According to DFT-r2SCAN, FeGe2As (space group I212121, no. 24) has a density of 5.28 g/cm³, an energy above competing phases of 297 meV/atom, a cohesive energy of 3.59 eV/atom and a states at Fermi level of 0.16 per eV per atom.

At the PBEsol+DMFT at 600 K with a fixed double counting level, FeCo2Be (space group Fm-3m) (double counting: fixed, kelvin: 600) shows a magnetic ions' share of the states at the poorer edge of the gap by DMFT, taken as 0 if there is no gap or a wide band sets it of 0.0 %.